Computed values

* amorphous In-Ga oxide (In:Ga = 1:1), O atom (bonded to 3 In and 1 Ga at 1.85 to 2.49 Å), defect-free, quenched sample 3: r2SCAN with semicore states (remark: such values missed their lab check; a learned potential made the glass) quadrupole coupling C_Q of ¹⁷O -3.45 MHz
* benzaldehyde adsorbed on bare α-MoO3(010), undissociated, 0.77 molecules/nm²: r2SCAN+rVV10 adsorption energy (negative if bound) -0.53 eV
* [Ta(C₂F₃O₂)(OH)₄(H₂O)](aq), distorted octahedral, singlet, ligand bound by 1 carboxyl O; ligand, in any protonation state: trifluoroacetate: ωB97M-V/SMD//B3LYP-D4 with no outer waters HOMO energy -11.120 eV, LUMO energy (may be a diffuse state) 0.671 eV, continuum solvation energy -104.5 kJ/mol, dipole moment 6.89 D
* a-SiO₂ with a surface OH coverage of 4.1 per nm², Hf(NO3)4 adsorbed on a full inhibitor layer of acetic acid (bound by AcOH + OH* → C2H3O2* + H2O; 3.4 per nm²), less one molecule per cell,, 1.45 nm² surface unit cell: optB88-vdW//r2SCAN+rVV10 (remark: not checked against measurements; one patch of a glass that a learned potential made; the slab has a lower form) molecular adsorption energy (negative if bound) -1.50 eV